Formula	Case	Functional	Shortest Cu–N(amine) bond length [angstrom]	Longest Cu–N(amine) bond length [angstrom]
aqueous [Cu(NH2OH)3]⁺	trigonal planar, singlet, ligand bound by 3 amine N, protonated at O on N ×3; ligand, in any protonation state: hydroxylamine	B3LYP-D4/C-PCM with no outer waters	2.000	2.075